Calculations on YNbO4 (space group P21) with PBE yield an average bond length from Y to its 7 closest atoms of 2.316 Å.